First-principles data

Compound & Space group & Method & Remark & ω$_{max}$(Γ) [cm-1] \\
\hline
Pd2AgCu3 & P4/mmm & PET-OMAD-S (machine-learned potential) & without LO-TO splitting & 217 \\